Calculated properties

Si–N bond-breaking reaction of Si(NH₂)(OH)₂-NH₂ (a cluster representing silicon nitride) with HF and HCl in water, with 3 extra water molecules treated explicitly, 1 mol L⁻¹ preassembled etchant, via an associative pathway | DLPNO-CCSD(T)/CBS//B3LYP-D4 plus ωB97M-V/SMD solvation (remark: this method missed its lab check) | ΔGRC relative to isolated reactants (T = 25 °C) -38.0 kJ mol⁻¹ | first transition-state free energy with respect to infinitely separated reactants (silicon–fluorine bond formation and hydrogen transfer, 25 °C) -16.1 kJ mol⁻¹ | ΔG for forming the first intermediate, an adduct, from the separate reactants at 25 °C -64.1 kJ mol⁻¹ | ΔG‡ of TS2 (2 H transfers) measured from the separated reactants at 25 °C -53.4 kJ mol⁻¹ | G_rel of intermediate 2 (adduct, 25 °C, reference: reactants at infinite separation) -59.8 kJ mol⁻¹ | Gibbs energy ΔG of transition state 3 (involving 3 hydrogen transfers) at 25 °C referenced to the reactants at infinite separation -52.0 kJ mol⁻¹
gaseous TiCl2(NH2)2, name: diamidodichlorotitanium | binary-encounter-Bethe (BEB) theory on G0W0 levels//ωB97X-D3(BJ) (remark: not checked against measurements) | Maxwellian electron-impact ionization rate coefficient at Te = 2 eV 3.7e-16 m³/s | Maxwellian electron-impact ionization rate coefficient at Te = 3 eV 3.4e-15 m³/s | Maxwellian electron-impact ionization rate coefficient at Te = 5 eV 2.3e-14 m³/s | Maxwellian electron-impact ionization rate coefficient at Te = 10 eV 1.2e-13 m³/s